Calculated properties

r²SCAN run on amorphous In-Zn oxide (In:Zn = 5:1), O atom (bonded to 3 In and 1 Zn; to 4 In without the defect; 3.19 Å from the defect) at an O vacancy holding two H (charge 0; as two H on metals; the missing O was bonded to 3 In; nearest metals In at 1.8 Å, In at 2.3 Å, In at 2.4 Å, In at 3.1 Å and In at 3.3 Å) (remark: such values missed their lab check; a learned potential made the glass) finished: ¹⁷O quadrupole coupling constant (C_Q) = 1.90 MHz, asymmetry parameter η of the electric field gradient tensor = 0.55
ωB97M-V/C-PCM//B3LYP-D4 run on oxidation of the Si-Si bond of SiH-Si by H2O2 with HF in water, at a corner of a ten-atom silicon cage capped with H as on a (111) face (cluster model), microsolvated by 3 additional waters, 1 M etchant with its components preassociated, oxidation in a single step (remark: this method missed its lab check; the change with temperature is unreliable) finished: log10 of the Eyring rate constant per bond (s⁻¹) at 80 °C and 1 M preassociated etchant = -10.3
r²SCAN run on Ru1 Si1 in No. 221, (112)[-1-11] shear loading, all other σ_ij = 0 (remark: past the first instability in r2SCAN) finished: ΔV/V_0 at shear strain γ = 17.5% = 1.8 %, ΔV/V_0 at shear strain γ = 21% = 2.3 %, ΔV/V_0 at shear strain γ = 24.5% = 2.7 %, ΔV/V_0 at shear strain γ = 28% = 3.1 %
r²SCAN+rVV10 with HSE06 band edges run on ordered Mg0.75Cd0.25Te in No. 215, Pb-for-Cd substitution (Pb_Cd), atomically ordered alloy (remark: spin-orbit coupling matters here, and is left out; the host's gap may be too narrow) finished: (+1/0) CTL above the VBM = 0.83 eV, (+1/0) CTL below the CBM = 1.92 eV
r²SCAN+rVV10 run on monoclinic (P21/c) Hf0.5Zr0.5O2 with uncompensated vacancies on 3.12% of the O sites, clamped to the polar phase's (001) plane at -2% biaxial strain, in its own lowest orientation, one quasi-random Hf16Zr16O62 cell finished: Born effective charge Z* of Hf (average) = 5.28 e, Born effective charge Z* of Zr (average) = 5.01 e, Born effective charge Z* of O (average) = -2.66 e
RPBE on r²SCAN geometries run on B2 Hf1 in No. 191, Rh in solid solution, chemical-potential range limited by precipitation of the pure elements or by vacancies forming spontaneously, without other compounds as competing phases (remark: the same calculation in r2SCAN missed its lab check; may not be converged with the cell's size; this route is in doubt) finished: activation energy for Hf-vacancy-mediated diffusion at equilibrium under Hf-rich conditions, referenced to the most stable site = 10.38 eV, activation energy for Hf-vacancy-mediated diffusion at equilibrium under B-rich conditions, referenced to the most stable site = 5.70 eV
binary-encounter-Bethe (BEB) theory on G0W0 levels//ωB97X-D3(BJ) run on gaseous GaBr2I, name: dibromoiodogallium (remark: not checked against measurements) finished: electron-impact TICS at 12 eV = 0.936 Å², electron-impact TICS at 15 eV = 3.93 Å², electron-impact TICS at 20 eV = 8.16 Å², electron-impact TICS at 30 eV = 13.0 Å², electron-impact TICS at 50 eV = 16.0 Å², electron-impact TICS at 70 eV = 16.1 Å²
a collision-limit estimate on r²SCAN-D4//PBE0-D3(BJ) run on gas-phase reaction Rh(iPr-amd)3 → Rh(iPr-amd)2 + iPr-amd, iPr-amd: N,N'-diisopropylacetamidinato (remark: not checked against measurements) finished: log10(k∞,max/s⁻¹) at 300 °C = 0.4
one-shot HSE06 on r²SCAN+rVV10 orbitals and geometries run on slab model of the orthorhombic Pbcn Hf0.5Zr0.5O2 (111) surface (free-standing, 5 cation layers), indices based on a 4.9 × 5.7 × 5.2 Å unit cell, alternating Hf/Zr layers, 2 NH substituted for O per 48 Å² on each side (remark: not checked against measurements; the bare film is only metastable; it may have no barrier to the lower form; sensitive to the arrangement of H; only metastable) finished: ionisation energy change ΔIE from the bare film (bulk band-edge reference, two-face average) = -0.67 eV
r²SCAN on HSE06 geometries run on 4H-SiC, Cl–Al complex (Cl_C–Al_Si), 4H polytype, charge +1, spin 1/2, on the hexagonal site of C and the hexagonal site of Si, about Cs symmetry, nucleus: Si with 4 C at 1.88 to 1.90 Å and 1 Si at 2.62 Å, 2.62 Å from the atom with the most spin, mean of 2 alike finished: integrated spin magnetization in the atom's Voronoi volume = 0.049 electrons
r²SCAN run on rutile TiO2, Mg–Al complex (Mg_Ti–Al_Ti), q = -3 (remark: such values missed their lab check) finished: initial-state O 1s core-level binding-energy shift relative to the perfect crystal, averaged over 2 atoms 1.3 Å from the defect center = -0.63 eV, initial-state O 1s core-level binding-energy shift relative to the perfect crystal, averaged over 2 atoms 2.4 Å from the defect center = -0.11 eV, initial-state O 1s core-level binding-energy shift relative to the perfect crystal, averaged over 2 atoms 2.5 Å from the defect center = -0.15 eV, initial-state O 1s core-level binding-energy shift relative to the perfect crystal, averaged over 2 atoms 3.2 Å from the defect center = -0.24 eV, initial-state O 1s core-level binding-energy shift relative to the perfect crystal, averaged over 2 atoms 3.3 Å from the defect center = -0.32 eV
rev-vdW-DF2 run on pristine (110) face of NiAl, ordered monolayer of the sulfonic acid C8H18O3S (R-SO3H → RSO3* + ½ H2, R = octyl) (remark: this kind of calculation missed its lab check) finished: most favorable packing density by energy per molecule (3.46 or 4.33) = 3.46 molecules/nm²
PBEsol on r²SCAN geometries run on Al3 Nb1 in No. 139, vacancy-assisted Re migration, initial configuration Re on Al site plus V(Al), ground-state pair has Re shifted to the Nb site (remark: not checked against measurements; an upper bound; activation energies built on it missed their lab check) finished: in-plane migration barrier, (001) plane = 1.46 eV, upper bound on the migration barrier for three-dimensional diffusion = 1.89 eV, highest saddle-point energy for solute jumps, relative to the most stable solute–vacancy pair = 1.37 eV
PBEsol ΔSCF on r²SCAN+rVV10 geometries run on bare wurtzite ZnO(10-10), F atom (bonded to 2 Zn of the surface) of the adsorbed product of the step WF6 → WF5* + F*, coverage 0.75 per nm² (remark: not checked against measurements; the product may have lower forms) finished: F 1s core-electron binding energy shift (ΔCEBE) relative to F bound to W in an isolated WF6 molecule = -4.38 eV
rev-vdW-DF2 run on CH3OH on Ru(10-15) with 8.9 preadsorbed CO per nm², slab cell with a surface area of 1.35 nm² (remark: this method missed its lab check on clean surfaces; the search may have missed a lower arrangement of the layer) finished: adsorption energy (negative values indicate binding) = -0.96 eV, adsorption energy relative to that on the clean surface (positive = destabilized) = 0.06 eV
PBEsol run on Hf1 Si2 in No. 63, vacancy–N complex (V_Hf–N_i) (remark: not checked against measurements) finished: E_f − E_f,min for N sites, Hf-rich limit bounded by zero native defect formation energy = 1.98 eV, E_f − E_f,min for N sites, Si-rich limit bounded by zero native defect formation energy = 0.00 eV, E_f − E_f,min for N sites at mid-range chemical potentials = 0.14 eV
ωB97X-D3(BJ) run on reactant complex of the gas-phase abstraction Ru(cymene)(tmm) + F → Ru(cyclo[C(C(CH3)2)CHCHC(CH3)CHCH])(tmm) + HF, doublet; cymene: p-cymene, tmm: trimethylenemethane finished: C–H separation for the bond that undergoes scission in the reaction = 1.10 angstrom, MBO(C–H) for the bond broken during the reaction = 0.93, F–H distance (bond formed in the reaction) = 3.32 angstrom, Mayer bond index of the F-H bond that the reaction creates = 0.00
HSE06+D3(BJ)//r²SCAN+rVV10 run on a single Al adatom on monolayer 1T-PtS2 (remark: the same calculation in r2SCAN+rVV10 missed its lab check on metal adatoms; the adatom is metastable, as it's lower once it enters or rearranges the surface) finished: adsorption energy relative to the free atom (negative = bound) = -2.555 eV
r²SCAN+rVV10 run on initially bare tetragonal SrTiO3(001), SrO-ended, after replacing 14.9 O per nm² by S, 1.21 nm² slab cell (remark: a rebuilt layer, which a real surface needn't reach; from a provisional projection; the slab may be too thin) finished: initial-state average ICOHP of the back bonds to O left unbroken, for surface Ti that gains 1 added S neighbors = -4.59 eV, final-state average ICOHP of the unbroken back bonds to O of surface Ti atoms having 1 added S neighbours = -4.81 eV
PBEsol run on hydroxylated (101) face of α-cristobalite SiO2 with 4.9 OH nm⁻² present as single silanols, band of the torsion of OH bonded to Si (one mode per cell) at the reacting site before the step Hf-O-H* + GaMe3 → Hf-O-GaMe2* + CH4 (earlier: HfCl4 binds at O-H and loses Cl as HCl, then H2O replaces the grafted group's Cl with OH, releasing HCl (three times)), 1.6 nm² per periodic cell (remark: such values missed their lab check in r2SCAN+rVV10) finished: harmonic normal-mode frequency = 870 cm^-1
RPBE//rev-vdW-DF2 run on surface reaction SiHBr3* → SiBr3* + H* over ZrSi2(021), Si-terminated, axes c < a < b (remark: the reactant is unbound in this method, so this means little) finished: activation energy from the adsorbed reactant = 0.22 eV
RPBE on r²SCAN geometries run on HF-modified (1.7 nm⁻²) reconstructed a-Si3N4 surface with NH2 and NH, recoil ejection of Si(NH2)2 from the surface, entire Si(NH2)2 fragment knocked perpendicularly away from the surface, initially held by 2 Si–N bonds with its Si atom 1.98 Å lower than the highest atom, lateral cell area 1.16 nm², 0 K (remark: not checked against measurements; a learned potential made the glass) finished: E_removal (neutral Si(NH2)2 to infinite separation, unrelaxed) = 7.39 eV
DD-PBE0 on HSE06 geometries run on c-Si, Co–Sn complex (Co_i–Sn_Si), charge +1, spin 1, about C2v symmetry, nucleus: Si with 4 Si at 2.36 to 2.39 Å and 1 Co at 2.70 Å, 2.7 Å from the atom with the most spin (remark: the isotropic part lacks core polarization) finished: ²⁹Si isotropic hyperfine coupling constant = -5.97 MHz, anisotropic HF interaction constant b for ²⁹Si (defined by A∥ = a + 2b) = 0.87 MHz
r²SCAN ΔSCF on r²SCAN+rVV10 geometries run on hydroxylated m-HfO2(-111) slab with 2.3 singly coordinated and 2.3 bridge-bonded OH groups per nm² of surface, surface Hf atom (bonded to 6 O, and to O of the adsorbate; 1.6 Å below the adsorbate-free surface's top heavy atom; one of 2 alike) beside intact adsorbed SO2, adsorbate coverage of 0.76 per nm² (remark: its lab check passed, but had no case like this; less sure for a transition metal in a compound) finished: E_B(Hf 4f7/2) − E_B(substrate Hf 4f7/2) = 0.30 eV, initial-state contribution to the Hf 4f7/2 core-level shift relative to the substrate peak = 0.15 eV, ΔBE_final(Hf 4f7/2) vs. substrate peak = 0.15 eV